crystal & space group & case & method & remark & result \\
\hline
(111) PdIn₂ surface & Fm3̄m, no. 225 & d_slab = 11.0 Å & HSE06 & doubtful & near-Fermi-level density of states (DOS, window half-width ≈ 0.2 eV) 0.530 states/eV per atom \\
(001) Sr₄IrPd surface & C2/c, no. 15 & d_slab = 6.4 Å & r2SCAN+SOC & - & near-Fermi-level density of states (DOS, window half-width ≈ 0.2 eV) 0.740 states/eV per atom \\
Co3Pd & P63/mmc & (10-10) surface, 8.9 Å film & HSE06 & - & near-Fermi-level density of states (DOS, window half-width ≈ 0.2 eV) 0.238 states/eV per atom; near-E_F spin polarization -8.11 % \\
(110) Ru₂NiCu surface & P4/mmm, no. 123 & d_slab = 3.6 Å & r2SCAN & doubtful & near-Fermi-level density of states (DOS, window half-width ≈ 0.2 eV) 1.453 states/eV per atom \\
MoSi2 & - & (001) film, about 8 Å thick, with Ge for the outermost Si & LDA & - & near-Fermi-level density of states (DOS, window half-width ≈ 0.2 eV) 0.579 states/eV per atom \\
(001) Ca₂Pd₂Au₃ surface & C2/m, no. 12 & d_slab = 19.2 Å & r2SCAN+SOC & - & near-Fermi-level density of states (DOS, window half-width ≈ 0.2 eV) 0.324 states/eV per atom \\
LaIrRhSb2 & P4/nmm & (100) surface, 4.6 Å film & PBEsol & - & near-Fermi-level density of states (DOS, window half-width ≈ 0.2 eV) 0.412 states/eV per atom \\
YMn2Ga4 & I4/mmm & (101) surface, 8.0 Å film & HSEsol & - & near-Fermi-level density of states (DOS, window half-width ≈ 0.2 eV) 0.371 states/eV per atom; near-E_F spin polarization -14.11 %; maximum local spin moment 4.375 μ_B \\
(010) AuSn₄Sb surface & C2/c, no. 15 & d_slab = 8.7 Å & HSE06 & doubtful & near-Fermi-level density of states (DOS, window half-width ≈ 0.2 eV) 0.459 states/eV per atom \\
Hf₃Se₂ & I4/mmm, no. 139 & 2D slab, layer number N = 1 & r2SCAN+D3(BJ) & doubtful: the average over energy may be far from the value at the Fermi level itself, and can even change the other way & near-Fermi-level density of states (DOS, window half-width ≈ 0.2 eV) 0.270 states/eV per atom \\
NpPd₂Ge₂ & I4/mmm, no. 139 & - & PBEsol & - & near-Fermi-level density of states (DOS, window half-width ≈ 0.2 eV) 1.862 states/eV per atom; near-E_F spin polarization 59.92 %; maximum local spin moment 3.589 μ_B \\
(112̄0) LuAgSn surface & P6₃mc, no. 186 & d_slab = 9.2 Å & PBEsol & - & near-Fermi-level density of states (DOS, window half-width ≈ 0.2 eV) 0.340 states/eV per atom \\
TaWO4 & Pmn21 & (100) surface, 4.1 Å film & HSE06 & - & near-Fermi-level density of states (DOS, window half-width ≈ 0.2 eV) 0.179 states/eV per atom \\
(010) MnCoAlB₂ surface & Amm2, no. 38 & d_slab = 8.7 Å & r2SCAN & - & near-Fermi-level density of states (DOS, window half-width ≈ 0.2 eV) 0.545 states/eV per atom \\
CsAgBiCl₆ & C2, no. 5 & - & HSEsol & doubtful: the average over energy may be far from the value at the Fermi level itself, and can even change the other way & near-Fermi-level density of states (DOS, window half-width ≈ 0.2 eV) 0.588 states/eV per atom \\
(101̄0) La₆In₂Al surface & P6̄2m, no. 189 & d_slab = 14.6 Å & HSE12s & - & near-Fermi-level density of states (DOS, window half-width ≈ 0.2 eV) 1.221 states/eV per atom \\